SiGe (space group Iba2), biaxially strained by +2.4% in the (001) plane
functional: DFT (PBEsol)
cell parameter a: 6.931 Å
b: 6.933 Å
c: 6.683 Å
density: 4.166 g/cm³
nearest-neighbor distance averaged over all atoms: 2.408 Å
shortest center-to-vertex distance in the Si coordination polyhedron: 2.408 Å